Simulation summary

## alpha-quartz SiO2 in P3221, Zr on Si's site next to a vacancy of O, charge -1, spin 1/2, about C1 symmetry, nucleus: O with 1 Si at 1.58 Å and 1 Zr at 2.01 Å, 2.01 Å from the atom with the most spin
r2SCAN on HSE06 geometries results
¹⁷O CQ: -2.20 MHz
atomic spin population (Voronoi partitioning): 0.049 electrons

## monoclinic HfO2 in P21/c, Ti on Hf's site, charge +1, spin 1/2, about C1 symmetry, nucleus: O with 3 Hf at 2.05 to 2.12 Å, 2.73 Å from the atom with the most spin
r2SCAN on HSE06 geometries results
¹⁷O CQ: -0.55 MHz
atomic spin population (Voronoi partitioning): 0.036 electrons